First-principles data

clean TiN(100), one impact of a neutral 25 eV H atom, at normal incidence, trajectory 1.08 Å from the outermost N and 1.12 Å from Ti lying 0.2 Å below the top, 0 K substrate, depths referenced to the uppermost host atom, positive downward, negative above it | r2SCAN molecular dynamics (remark: the total energy wasn't well conserved; one trajectory, not a mean; leaves out the loss to the electrons, which may be larger) | kinetic energy (KE) of the bombarding particle after 5.7 fs 23.33 eV | kinetic energy (KE) of the bombarding particle after 6.8 fs 15.30 eV | kinetic energy (KE) of the bombarding particle after 19.5 fs 16.00 eV | kinetic energy (KE) of the bombarding particle after 25.6 fs 2.13 eV | kinetic energy (KE) of the bombarding particle after 33.3 fs 14.02 eV | kinetic energy (KE) of the bombarding particle after 49.1 fs 8.43 eV
hydroxylated hexagonal La₂O₃(0001) surface with 10.0 OH/nm², band of the symmetric La-O stretch of OH bonded to Hf and two La (mixed with the skeletal bend at Hf bonded to three Cl and three O; one mode per cell) at the reacting site after the step O-H* + HfCl4 → O-HfCl3* + HCl, simulation cell of 1.2 nm² | DFT (PBEsol) (remark: not checked against measurements; one of several forms of this termination; the product may have lower forms; less sure, as it couples to atoms that were held) | IIR per cell (E ⊥ surface) 12 km/mol